Calculated properties

- AlBAs₂ (space group R3m), (11-20)-oriented surface, 9.2 Å thick layer: HISS calculated electronic band gap 1.40 eV
- Li₄NbFe₃O₁₂ (space group P2), neutral lithium on the iron site (site 3 of 3), supercell size: 40 atoms: HISS (remark: not the ground state; doubtful) calculated max. energy gap near E_F 1.627 eV
- LaSc₂Ga₄ (space group Immm), (1 0 0)-oriented surface, 4.1 Å thick layer: r²SCAN density of states within about 0.2 eV of the Fermi energy 1.263 states/eV per atom
- Cu₂HgGeTe₄ (space group Pmn2₁): PET-OMAD-S+D3(BJ) (machine-learned potential) Debye temperature from elastic constants 186.3 K
- LaAlTa₂O₈ (space group Cm), neutral aluminum self-interstitial, 24-atom supercell, referenced to the pure elements: SevenNet-l3i5 (machine-learned potential) energy of formation 1.53 eV
- Ca₂NbN₃ (space group C2/c): vdW-DF3-opt2 hole effective mass m_h* harmonically averaged over directions 0.581 m_0
- Ta₄AuSiC₂ (space group P-6m2), copper on the gold site, 1 out of 4: vdW-DF-C09 density of states within about 0.4 eV of the Fermi energy 0.437 states/eV per atom
- La₂Rh₂In (space group P4/mbm), (1 0 0)-oriented surface, 11.4 Å thick layer: HSE06 density of states within about 0.2 eV of the Fermi energy 0.482 states/eV per atom
- TaCoGe (space group P-43m): r²SCAN (remark: doubtful: the average over energy may be far from the value at the Fermi level itself, and can even change the other way) density of states within about 0.4 eV of the Fermi energy 0.461 states/eV per atom
- VMo₂ (space group Cmcm), (0 1 0)-oriented surface, 13.0 Å thick layer: r²SCAN+D3(BJ) workfunction 4.59 eV
- SrCa₄Au₂ (space group P2₁/m), (0 0 1)-oriented surface, 8.1 Å thick layer: PBEsol workfunction 2.60 eV
- Zr₂Sn (space group Pnma): r²SCAN atomic volume 22.3 A^3/atom
- LaCrCl5F (space group I4mm): optPBE-vdW (remark: doubtful) electron band mass 1.08 m_0
- Sc₂Au₃In (space group P-3m1), (10-10)-oriented surface, 8.2 Å thick layer: PBEsol density of states within about 0.2 eV of the Fermi energy 0.625 states/eV per atom
- Bi₂Si₃O₉ (space group P6₃/m), selenium on the bismuth site, 1 out of 4: PBEsol net spin magnetization integrated over the cell 1 μB, largest atomic spin magnetic moment 0.289 μB
- NiAs-type niobium monosulfide, (10-10)-oriented surface, 11.3 Å thick layer: r²SCAN+D3(BJ)-ATM density of states within about 0.2 eV of the Fermi energy 0.576 states/eV per atom